At the r2SCAN molecular dynamics level, one impact of a neutral 50 eV Ar atom on bare Si0.5Ge0.5(100)-p(2×2) with asymmetric dimers (normal incidence, impact parameters 0.68 Å to Ge (4.4 Å deep) and 1.25 Å to Si (5.8 Å deep), slab at 0 K, depth measured from the topmost host atom, positive inward) (remark: one trajectory, not a mean) shows an instantaneous slab kinetic energy (t = 0.8 fs) of 0.00 eV, an instantaneous slab kinetic energy (t = 5 fs) of 0.00 eV, an instantaneous slab kinetic energy (t = 9.2 fs) of 0.00 eV, an instantaneous slab kinetic energy (t = 13.4 fs) of 0.01 eV, an instantaneous slab kinetic energy (t = 17.7 fs) of 0.04 eV and an instantaneous slab kinetic energy (t = 22 fs) of 0.18 eV.
At the r2SCAN molecular dynamics level, one impact of a neutral 35 eV Ar atom on uncovered TiN(100) substrate (normal incidence, on a line 1.08 Å from N at the top and 1.12 Å from Ti 0.2 Å below the top, slab at 0 K, depth measured down from the highest host atom, negative above it) (remark: one trajectory, not a mean) shows an instantaneous slab kinetic energy (t = 220.6 fs) of 11.28 eV and an instantaneous slab kinetic energy (t = 428.4 fs) of 7.58 eV.
According to r2SCAN molecular dynamics, one impact of a neutral 25 eV Ar atom on β-Si3N4(0001) with OH and NH coverages of 6.0 and 6.0 nm⁻² (θ_i = 0°, aimed at a spot 0.1 Å from the highest-lying Si atom, trajectory line 0.96 Å from O lying 1.2 Å above the top and 1.84 Å from H lying 1.1 Å above the top, T = 0 K, depth counted down from the host's highest atom, negative above it) (remark: the total energy wasn't well conserved; one trajectory, not a mean) has an instantaneous slab kinetic energy (t = 161 fs) of 6.00 eV and an instantaneous slab kinetic energy (t = 201.1 fs) of 5.42 eV.
At the r2SCAN molecular dynamics level, one impact of a neutral 25 eV F atom on bare monoclinic HfO2(-111) (incident along the normal, aimed at a point 0.1 Å from the highest Hf atom, on a line that passes 1.69 Å from O at the top and 0.10 Å from Hf 0.9 Å below the top, slab at 0 K, depths below the host's highest atom, negative above it) (remark: the pseudopotentials make the closest collision's repulsion too high; the total energy wasn't well conserved; one trajectory, not a mean) shows an instantaneous slab kinetic energy (t = 0.6 fs) of 0.00 eV, an instantaneous slab kinetic energy (t = 4.5 fs) of 0.00 eV, an instantaneous slab kinetic energy (t = 8.4 fs) of 0.01 eV, an instantaneous slab kinetic energy (t = 12.3 fs) of 0.04 eV, an instantaneous slab kinetic energy (t = 16.2 fs) of 0.23 eV and an instantaneous slab kinetic energy (t = 19.2 fs) of 3.02 eV.